DFT results

clean Ge(100)-p(2×2) with buckled dimers, C atom (bonded to 3 H and Al; one of 2 alike) of intact adsorbed AlMe3, at a coverage of 0.78/nm² | HSE06 ΔSCF on r2SCAN+rVV10 geometries (remark: not checked against measurements; at best metastable, as a reacted form is lower) | C 1s XPS chemical shift vs. gas-phase Al(CH3)3 (its C bonded to 3 H and Al): -1.18 eV
V_O defect in amorphous In-Sc oxide, In/Sc = 5/1, site-averaged | DD-PBE0 (remark: a learned potential made the glass; not checked against measurements) | smallest single-jump barrier for the vacancy to move, charge +2: 0.62 eV